C grain-boundary diffusion in fcc Au along the Σ5 (310)[001] symmetric tilt boundary | RPBE (remark: the same calculation in r2SCAN missed its lab check) | segregation energy relative to the most stable site in bulk Au (negative = favourable) -0.77 eV